First-principles data

AgAu5Al (P4/mmm)
functional: r²SCAN
lightness (L*): 92
color coordinate a*: -1
yellowness (b*): 15
CIELAB chroma C*: 16